{"compound": "K2Te5", "space_group": "C2/m, No. 12", "method": "PBEsol", "lowest optical phonon frequency at Γ (imaginary shown as negative) [cm^-1]": 41.94}
{"compound": "Cu2MgI4", "space_group": "Cmmm", "method": "r²SCAN", "lowest optical phonon frequency at Γ (imaginary shown as negative) [cm^-1]": -70.51}
{"compound": "LiSc4Ir2", "space_group": "R-3m", "method": "PBEsol", "lowest optical phonon frequency at Γ (imaginary shown as negative) [cm^-1]": 79.01}
{"compound": "Ga3InP3Sb", "space_group": "P3m1, No. 156", "method": "SOGGA", "lowest optical phonon frequency at Γ (imaginary shown as negative) [cm^-1]": 40.54}
{"compound": "MnCN2", "space_group": "P63/mmc, No. 194", "method": "PBEsol", "remark": "not the ground state", "lowest optical phonon frequency at Γ (imaginary shown as negative) [cm^-1]": 49.30}
{"compound": "TiMo15", "space_group": "Pm-3m", "method": "PBEsol", "lowest optical phonon frequency at Γ (imaginary shown as negative) [cm^-1]": 151.1}
{"compound": "GaInLi2Y4", "space_group": "R-3m, No. 166", "method": "PET-OMat-S (machine-learned potential)", "lowest optical phonon frequency at Γ (imaginary shown as negative) [cm^-1]": 74.15}
{"compound": "Ga2Al5P7", "space_group": "R3m", "method": "PBEsol", "lowest optical phonon frequency at Γ (imaginary shown as negative) [cm^-1]": 51.22}
{"compound": "C2H5F6N2As", "space_group": "P21/c, No. 14", "method": "r2SCAN+D4", "lowest optical phonon frequency at Γ (imaginary shown as negative) [cm^-1]": 35.40, "⟨ε∞⟩": 2.128, "n_avg (long-wavelength limit, mean over directions)": 1.459}
{"compound": "BAl4As4Sb", "space_group": "I-4m2, No. 119", "method": "PET-OMat-S (machine-learned potential)", "lowest optical phonon frequency at Γ (imaginary shown as negative) [cm^-1]": 55.49}
{"compound": "Co2WV3Ge3", "space_group": "Amm2, No. 38", "method": "SevenNet-l3i5 (machine-learned potential)", "remark": "doubtful: it relaxed to a cell whose proportions differ from the given one's by over 8%", "lowest optical phonon frequency at Γ (imaginary shown as negative) [cm^-1]": 77.88}
{"compound": "ReWNb2Te8", "space_group": "Pmm2, No. 25", "method": "rVV10", "lowest optical phonon frequency at Γ (imaginary shown as negative) [cm^-1]": 21.96}